At the MACE-MPA-0+D3(BJ) (machine-learned potential) level, a neutral potassium monovacancy (site 2 of 3) in monoclinic CsK3Au2Sb2 [No. 6] (32-atom supercell, elemental reference states) shows a formation enthalpy of 1.26 eV.

According to rVV10, a neutral tin-on-sulfur antisite defect (site 3 of 3) in monoclinic Sn4S3Se4Te [No. 6] (24-atom supercell, elemental reference states) has a formation enthalpy of 0.76 eV.

At the r²SCAN level, a neutral Sn vacancy (site 1 of 3) in HfSn3S8 [Pm] (24-atom cell, from the pure elements) (remark: doubtful: it includes the strain energy of another functional's geometry) shows a formation enthalpy of 4.47 eV.

At the r²SCAN level, a neutral interstitial copper atom in monoclinic B6P5Sb [No. 8] (48-atom supercell, elemental reference states) shows a formation enthalpy of 4.16 eV.

At the PET-OMAD-S (machine-learned potential) level, a neutral Hf vacancy (site 1 of 3) in Hf3S4Te2 [P3m1] (36-atom cell, from the pure elements) (remark: doubtful: it includes the strain energy of another functional's geometry) shows a formation enthalpy of 4.71 eV.

According to rVV10, a neutral H interstitial in ZrNb2MoS8 [Imm2] (24-atom cell, from the pure elements) has a formation enthalpy of -0.38 eV.

At the SOGGA level, a neutral arsenic monovacancy (site 2 of 3) in monoclinic In2Ga4As5Sb [No. 5] (24-atom supercell, elemental reference states) (remark: doubtful: it includes the strain energy of another functional's geometry) shows a formation enthalpy of 2.52 eV.

According to PET-OMat-S (machine-learned potential), a neutral C interstitial in SrGaSi [I41md] (30-atom cell, from the pure elements) has a formation enthalpy of 2.09 eV.